orthorhombic CsPbBr3 in Pnma; r2SCAN+rVV10; electrons per atom (filled shells, Cs 5p): 6.0; band centre from the valence band top (filled shells, Cs 5p): -6.86 eV; electrons per atom (filled shells, Pb 6s): 2.0; band centre from the valence band top (filled shells, Pb 6s): -6.35 eV; electrons per atom (filled shells, Pb 6p): 1.4; electrons per atom (filled shells, Br 4p): 5.5
TaRh<sub>4</sub>In<sub>3</sub> in #123; r²SCAN; states at the Fermi level per eV per atom of its element (Ta 5d): 1.55; states at the Fermi level per eV per atom of its element (Rh 4d): 0.48; states at the Fermi level per eV per atom of its element (In 5s): 0.027; states at the Fermi level per eV per atom of its element (In 5p): 0.15
Cu<sub>3</sub>OF<sub>5</sub> in #4; r²SCAN; volume: 10.7 Å³ per atom
VMoB<sub>3</sub> in #63; r²SCAN; states at the Fermi level: 0.34 per eV per atom
Sr<sub>2</sub>SnBi<sub>4</sub> in #115; r2SCAN+rVV10; states at Fermi level with spin-orbit coupling: 0.38 per eV per atom
Sc2Cu3Zn in P63/mmc; r²SCAN (remark: metallic, and in good metals electrons carry most of the heat); bulk over shear modulus: 2.28; longitudinal sound speed: 5.26 km/s; transverse sound speed: 2.77 km/s; mean sound speed: 3.09 km/s; Debye temperature: 372 K; minimum lattice thermal conductivity: 0.98 W/(m K)
Ir<sub>5</sub>InGa<sub>4</sub> in #123, Mössbauer signal from 193Ir nuclei; r²SCAN; mean isomer shift against Ir metal: -1.25 mm/s
Ba<sub>3</sub>In<sub>2</sub>PuO<sub>9</sub> in #164; r2SCAN+U; field gradient Vzz (In): 1.72 ×10²¹ V/m²; field gradient's asymmetry (In): 0.03; quadrupole coupling size (In): 32.1 MHz; highest NQR line (In): 5.35 MHz